First-principles data

compound & system & theory & remark & segregation-induced change in GB specific resistance [fΩ m²] & ASR (area-specific resistance) [fΩ m²] & R̄ [%] & Landauer G/A [×10¹⁵ S/m²] \\
\hline
C at the (3 $\bar{4}$ 0)/(2 $\bar{1}$1 10) Σ75 asymmetric GB (52.2°) of fcc Cu & lowest configuration found in the search, areal density 4.17 solute atoms/nm² & r²SCAN + Landauer transport & this method missed its lab check on pure metals' clean boundaries; the solute changed the boundary's structure; a lower structure may exist & 0.275 & 0.470 & 35.5 & 0.7538 \\